First-principles data

| compound | space group | expt. | functional | result |
|---|---|---|---|---|
| Sc₄CoAu₃ | P4/mmm | - | DFT-r2SCAN | site moments (Co) 1.53 μB |
| LaYSc₂Se₄ | P2/m | - | DFT-r2SCAN | electrons per atom (filled shells, La 5d) 2.3; electrons per atom (filled shells, La 4f) 0.2; band centre from the Fermi level (filled shells, La 4f) -2.34 eV; electrons per atom (filled shells, Y 4d) 2.1; electrons per atom (filled shells, Sc 3d) 1.9; band centre from the Fermi level (filled shells, Sc 3d) -3.09 eV |
| Sr₂Rh₃PtAs₄ | P-4m2 | - | DFT-r2SCAN | density 8.52 g/cm³ |
| Cu₂CdGeTe₂S₂ | C2 | - | DFT-r2SCAN | gap slope with pressure 54.2 meV/GPa; calculated gap slope with log volume -3.38 eV; calculated least direct gap slope with log volume -3.38 eV; hydrostatic bulk modulus 62.3 GPa |
| TaNbRhPt | Pmmm | - | DFT-r2SCAN | states at the Fermi level per eV per atom of its element (Ta 5d) 0.77; states at the Fermi level per eV per atom of its element (Nb 4d) 0.96; states at the Fermi level per eV per atom of its element (Rh 4d) 0.36; states at the Fermi level per eV per atom of its element (Pt 5d) 0.20 |
| Mn₂TiSe₄ | Cm | - | DFT-r2SCAN | bulk modulus 52 GPa |
| Ti(IO₃)₄ (titanium iodate) | P-1 | Ti(IO3)4 (phase not stated): density = 4.08 g/cm³ (305 K, pycnometry) | DFT-r2SCAN | shear modulus 15.3 GPa; Young's modulus 38.7 GPa; Poisson ratio 0.26; density 4.77 g/cm³; hydrostatic bulk modulus 23.9 GPa; universal anisotropy index 6.1 |
| Nb₂RuB₂ | P4/mbm | - | DFT-r2SCAN | unscreened plasma energy of free electrons 4.37 eV; least unscreened plasma energy over polarisations 4.00 eV; lowest plasmon 22.89 eV; sunlight absorbed by an opaque piece 40 %; daylight through a 10 nm film 20 %; width of hyperbolic range 0.00 eV |
| Zr2Pd3Cu4 | C2/m | - | DFT-r2SCAN | absorption of a small sphere in water (400 to 700 nm) 11 μm²/μm³; absorption of a small sphere in water (700 to 1350 nm) 5.2 μm²/μm³ |
| Fe5Sb4 | Imm2 | - | DFT-r2SCAN | nearest neighbours (Fe–Fe) 2.46 Å; nearest neighbours (Fe–Sb) 2.55 Å |
| La₄PSeS₂ | P2/m | - | r2SCAN+rVV10 | mean Bader charge (La) 1.60 e; mean Bader charge (P) -1.88 e; mean Bader charge (Se) -1.45 e; mean Bader charge (S) -1.54 e |
| CoAt₂ | I-42d | - | r2SCAN+rVV10 | energy above hull 0.0 meV/atom; density 7.01 g/cm³; formation energy with spin-orbit coupling 0.076 eV/atom |